Calculated properties

Hf(MeCp)2Me(OMe) adsorbed on α-cristobalite SiO2(101) with 2.4 OSiMe3 and 2.4 OH per nm² (intact molecule, surface coverage 0.61 nm^-2) was studied in RPBE-D3//r2SCAN+rVV10 (remark: not checked against measurements; one of several forms of this termination), where its Ead (negative values indicate attraction to the surface) equals -0.76 eV.

Within rev-vdW-DF2//r2SCAN+rVV10, HI on an amorphous HfO2 film surface with [OH] = 6.7 nm⁻² (intact molecule, surface coverage 0.84 nm^-2) (remark: not checked against measurements; one small patch, and a learned potential made the glass; at best metastable, as a reacted form is lower in r2SCAN+rVV10) is found to have an Ead (negative values indicate attraction to the surface) of -0.45 eV.

SiH(NMe2)3 adsorbed on Si(100)-(2×1), with one Cl on each dimer atom (intact molecule, surface coverage 0.85 nm^-2) was studied in rev-vdW-DF2//r2SCAN+rVV10 (remark: not checked against measurements; the gap nearly closes, so it's sensitive to the cell and method), where its Ead (negative values indicate attraction to the surface) equals -0.47 eV.

AlMe3 adsorbed on fluorinated α-Al2O3(0001), with 15.3 bridging F per nm² (intact molecule, surface coverage 0.73 nm^-2) was studied in RPA+rSE@PBEsol//r2SCAN+rVV10 (remark: not checked against measurements; counts from the monomer, though the vapour can be largely dimers), where its Ead (negative values indicate attraction to the surface) equals -0.33 eV.

MeSH adsorbed on Ru(0001), with a quarter layer of O in hcp hollows (2×2) (intact molecule, surface coverage 0.99 nm^-2) was studied in vdW-DF2 (remark: not checked against measurements), where its Ead (negative values indicate attraction to the surface) equals -1.08 eV.

CH2CHCHCCH2 adsorbed on the Mo(111) surface was studied in rev-vdW-DF2 (remark: this method missed its lab check), where its adsorption energy, with more negative values meaning stronger binding equals -3.63 eV and its energy of formation from CH4(g) and H2(g) equals 3.55 eV.